DFT results

rearranged form of amorphous SiO2 with F, one impact of a neutral 50 eV Ar atom, incident along the normal, aimed at a point 0.1 Å from the middle of the widest gap between the top atoms, on a line that passes 1.84 Å from F 0.5 Å below the top and 1.56 Å from O 1.2 Å below the top, slab at 0 K, depths below the host's highest atom, negative above it by r2SCAN molecular dynamics (remark: one trajectory, not a mean; a learned potential made the glass) → projectile KE after 254.1 fs 0.05 eV
amorphous-phase InGaZnO4, O atom (bonded to 1 In, 2 Ga and 1 Zn; 2.76 Å from the defect) at an O vacancy (charge +2; the missing O was bonded to 2 In and 1 Zn; nearest metals Zn at 2.1 Å, In at 2.2 Å, In at 2.4 Å, Ga at 3.1 Å and Ga at 3.4 Å) by HSE06 on r2SCAN geometries (remark: such values missed their lab check; a learned potential made the glass) → ¹⁷O quadrupole coupling constant (C_Q) 2.33 MHz